First-principles data

V5Al2C3 [R-3m] by rVV10+SOC (remark: doubtful: it includes the strain energy of another functional's geometry) -> heat of formation -0.51 eV/atom
orthorhombic C3Sr2 [#58] by DFT (LDA) (remark: doubtful: it includes the strain energy of another functional's geometry) -> heat of formation -0.01 eV/atom
trigonal NbO9Pb4Ta [#158] by DFT-PBEsol -> heat of formation -1.94 eV/atom
rhombohedral F6Li2MoNa [#148] by DFT-HSE06 (remark: doubtful: it includes the strain energy of another functional's geometry) -> heat of formation -2.84 eV/atom
orthorhombic CSe2 [#62] by DFT (LDA) (remark: doubtful: it includes the strain energy of another functional's geometry) -> heat of formation 0.89 eV/atom
rhombohedral N5Ti3VW [#160] by TM (remark: doubtful: it includes the strain energy of another functional's geometry) -> heat of formation -1.31 eV/atom
hexagonal MoSe4Te2V2 [#187] by DFT-HSE06 (remark: doubtful: it includes the strain energy of another functional's geometry) -> heat of formation -0.68 eV/atom
rhombohedral AlO6ScY2 [#148] by DFT (LDA) (remark: doubtful: it includes the strain energy of another functional's geometry) -> heat of formation -3.78 eV/atom